Computed values

Q: What does PET-OMAD, anharmonic (SCPH), static frequency at 300 K (on a structure that the potential relaxed and DFT didn't) give for BiK3F6 in R3 (temperature: 300)?
A: The static SCPH frequency of the lowest zone-center optical mode at 300 K using an MLIP is 79 cm⁻¹.

Task: estimate the PET-OMAD, anharmonic (SCPH), static frequency at 300 K (on a structure that the potential relaxed and DFT didn't) result for Ir4YCa in F-43m (temperature: 300).
Answer: static SCPH frequency of the lowest zone-center optical mode at 300 K using an MLIP 77 cm⁻¹

Q: What does PET-OMAD, anharmonic (SCPH), static frequency at 300 K, on a structure that the potential relaxed and DFT didn't give for RbScSi in P4/nmm (temperature: 300)?
A: The static SCPH frequency of the lowest zone-center optical mode at 300 K using an MLIP is 63 cm⁻¹.

Q: What does PET-OMAD, anharmonic (SCPH), static frequency at 300 K, on a structure that the potential relaxed and DFT didn't give for VSnCsO4 in P3m1 (temperature: 300)?
A: The static SCPH frequency of the lowest zone-center optical mode at 300 K using an MLIP is 41 cm⁻¹.

Task: estimate the PET-OMAD, anharmonic (SCPH), static frequency at 300 K (on a structure that the potential relaxed and DFT didn't) result for CdK2F4 in I4/mmm (temperature: 300).
Answer: static SCPH frequency of the lowest zone-center optical mode at 300 K using an MLIP 57 cm⁻¹

Q: What does PET-MAD, anharmonic (SCPH), static frequency at 300 K, on a structure that the potential relaxed and DFT didn't give for CuCsS2 in Cmcm (temperature: 300)?
A: The static SCPH frequency of the lowest zone-center optical mode at 300 K using an MLIP is -14 cm⁻¹.

Q: What does PET-OMAD, anharmonic (SCPH), static frequency at 300 K (on a structure that the potential relaxed and DFT didn't) give for Na2LiBi in Fm-3m (temperature: 300)?
A: The static SCPH frequency of the lowest zone-center optical mode at 300 K using an MLIP is 93 cm⁻¹.

Q: What does PET-OMAD, anharmonic (SCPH), static frequency at 300 K (on a structure that the potential relaxed and DFT didn't) give for SrAg2SiTe4 in I-42m (temperature: 300)?
A: The static SCPH frequency of the lowest zone-center optical mode at 300 K using an MLIP is -21 cm⁻¹.

Q: What does PET-OMAD, anharmonic (SCPH), static frequency at 300 K (on a structure that the potential relaxed and DFT didn't) give for AgCsI2 in I-4m2 (temperature: 300)?
A: The static SCPH frequency of the lowest zone-center optical mode at 300 K using an MLIP is 35 cm⁻¹.